Calculated properties

Q: What does DFT (r2SCAN) give for AlGa$_{2}$CuIr$_{2}$Zr$_{3}$ in Amm2, orthorhombic?
A: The mean ε2 over 800–2500 nm (interband only, no Drude term) is 33.